Computed values

[HSE06] alpha-quartz SiO2 (P3_221), pair made of an aluminum dopant on a silicon site and an arsenic dopant on a silicon site, charge -1, spin 1/2, about C1 symmetry, nucleus: O with 1 As at 1.69 Å and 1 Al at 1.75 Å, 1.69 Å from the atom with the most spin (remark: this charge is never the stable one): isotropic ¹⁷O hyperfine coupling a = -16.4 MHz, axial ¹⁷O hyperfine coupling b (A∥ = a + 2b) = -11.7 MHz, quadrupole coupling eQVzz/h of ¹⁷O = -7.89 MHz, field-gradient asymmetry η = 0.28, net spin on the atom (in its Voronoi cell) = 0.059 electrons, net s spin on the atom (in its PAW sphere) = 0.002 electrons